Compound, Symmetry, Case, Method, Remark, Result
NdTaO4, C2/c, -, r2SCAN, -, bulk modulus 148 GPa
potassium thallium bismuth sulfide K₅TlBi₄S₁₀, "R3̄m, no. 166", -, r2SCAN+rVV10, -, volume per atom 26.4 A^3/atom
calcium manganese phosphide CaMn₂P₂, "P3̄m1, no. 164", -, r2SCAN, -, calculated band-gap energy 0.91 eV
silver zinc gallium oxide AgZn₂GaO₄, "I4̄2m, no. 121", -, HSE06, -, formation energy of the most stable exchange antisite pair 0.22 eV
ZrTa2C, Cmmm, (041) surface, r2SCAN, -, surface formation energy 2.71 J/m^2
mercury zinc oxide HgZn₆O₇, "R3, no. 146", -, HSE06, -, calculated minimum direct energy gap 1.62 eV; mass density 6.64 g/cc; energy above the convex hull of competing phases 46 meV/atom
potassium tungsten oxide KWO₃, "Pn3̄, no. 201", -, r2SCAN+rVV10, -, calculated minimum direct energy gap 0.87 eV; bandgap calculated with spin–orbit coupling (SOC) 0.85 eV
cesium silver zirconium sulfide CsAgZrS₃, "P2₁/m, no. 11", -, r2SCAN+rVV10, -, net spin moment 0.00 μ_B/atom
bismuth titanium oxide Bi₄Ti₃O₁₂, "I4̄3d, no. 220", -, r2SCAN, -, shear modulus of elasticity 31 GPa; elastic modulus (E) 75 GPa
strontium nickel oxide SrNiO₂, "R3̄, no. 148", "(112̄0) face, spin-restricted", r2SCAN, -, valence band maximum below the vacuum level 2.14 eV
CoGe2As4, P-3m1, -, RPBE, on (0001), E_pzc from RPBE 0.24 V; RPBE electric double-layer capacitance 12.4 μF/cm²
MoBSb, "C2/m, no. 12", -, r2SCAN, -, E_f -0.12 eV/atom